Calculations on ordered TiSi0.5Ge0.5 (space group Amm2, No. 38) with DFT-r2SCAN yield an electron-phonon coupling constant λ of 0.154 and an electrons' mean free path at 300 K of 12.22 nm. Calculations on Sc3GaO (space group Pmmm, No. 47) with DFT-r2SCAN (remark: doubtful) yield an electron-phonon coupling constant λ of 0.318 and an electrons' mean free path at 300 K of 5.936 nm. Calculations on HfV2WN4 (space group Pmm2) (on the lattice of HfNb2WN4) with DFT-PBEsol (remark: doubtful) yield an electron-phonon coupling constant λ of 0.248 and an electrons' mean free path at 300 K of 4.012 nm. Calculations on Ba4Ag (space group Pm-3m) with DFT-r2SCAN (remark: doubtful) yield an electron-phonon coupling constant λ of 0.174 and an electrons' mean free path at 300 K of 8.673 nm. Calculations on BaSrAlGe (space group Amm2, No. 38) with DFT-r2SCAN (remark: doubtful) yield an electron-phonon coupling constant λ of 0.289 and an electrons' mean free path at 300 K of 4.703 nm. Calculations on PdZn (space group P2_13, No. 198) with DFT-r2SCAN yield an electron-phonon coupling constant λ of 0.394 and an electrons' mean free path at 300 K of 8.290 nm. Calculations on Ta3W5 (space group Pmm2, No. 25) with DFT-r2SCAN yield an electron-phonon coupling constant λ of 0.677 and an electrons' mean free path at 300 K of 3.205 nm. Calculations on TiWCu (space group P4/nmm, No. 129) (+3.6% biaxial strain in the (110) plane) with DFT-r2SCAN yield an electron-phonon coupling constant λ of 0.337 and an electrons' mean free path at 300 K of 7.779 nm. Calculations on MoNi3 (space group Pmmm, No. 47) with DFT-r2SCAN (remark: doubtful) yield an electron-phonon coupling constant λ of 0.364. With DFT-r2SCAN, we obtain for LaAuSi (space group Pmma, No. 51) an electron-phonon coupling constant λ of 0.636 and an electrons' mean free path at 300 K of 4.079 nm. Calculations on ScNbW4 (space group F-43m) with DFT-r2SCAN yield an electron-phonon coupling constant λ of 0.205 and an electrons' mean free path at 300 K of 17.46 nm. With DFT-PBEsol, we obtain for ordered Ta0.5Nb0.5W0.5Mo1.5 (space group Pm, No. 6) (on the lattice of TaNbWRu3) an electron-phonon coupling constant λ of 0.286 and an electrons' mean free path at 300 K of 16.88 nm. With DFT-r2SCAN, we obtain for VMo3 (space group Fm-3m, No. 225) (on the lattice of NbMo3) an electron-phonon coupling constant λ of 0.284 and an electrons' mean free path at 300 K of 13.71 nm. With DFT-r2SCAN, we obtain for TiMo2Al (space group F-43m, No. 216) an electron-phonon coupling constant λ of 0.761 and an electrons' mean free path at 300 K of 1.876 nm. With DFT-r2SCAN, we obtain for MgAuPtAl (space group F-43m, No. 216) an electron-phonon coupling constant λ of 0.636 and an electrons' mean free path at 300 K of 12.05 nm. Calculations on BaAl2 (space group Fd-3m, No. 227) with DFT-r2SCAN yield an electron-phonon coupling constant λ of 0.668 and an electrons' mean free path at 300 K of 5.081 nm.